Simulation summary

r2SCAN meta-GGA gives ordered Hf0.25Zr0.5Ti0.25O2 [C222, No. 21] ((001) in-plane biaxial strain of +2%) an effective mass of electrons of 1.01 mₑ.
GFN1-xTB (tight binding) predicts that WS2 [P63/mmc] (remark: doubtful) has an effective mass of electrons of 0.87 mₑ.